First-principles data

[r2SCAN] thallium gallium telluride (TlGaTe2) [I4/mcm]: E_form = -0.46 eV/atom
[r2SCAN+rVV10] NaCu2O2 [Pnma]: E_form = -1.04 eV/atom
[r2SCAN] LaAu2 [P6/mmm], no spin: E_form = -0.89 eV/atom
[r2SCAN] Sr3ZnIn [Cmcm]: E_form = -0.31 eV/atom